First-principles data

At the r2SCAN+rVV10 level, a t-ZrO₂ (001) slab in vacuum (P42/nmc, 6 cation layers) (indexed using lattice parameters 3.6, 3.6 and 5.2 Å, applied biaxial strain of +3%, nothing adsorbed, symmetry-restricted geometry) (remark: not checked against measurements; keeps its phase only while its symmetry is held) shows an energy relative to the most stable structure found for this film of 91 meV per cation.
At the r2SCAN+rVV10 level, a Pca2_1 Hf₀.₅Zr₀.₅O₂ (101) slab in vacuum (8 cation layers) (P_s along c, interleaved Hf and Zr atomic layers, nothing adsorbed) (remark: not checked against measurements; includes the effect of the field from its faces' net charge; it may have no barrier to the lower form; only metastable) shows an energy relative to the most stable structure found for this film of 60 meV per cation.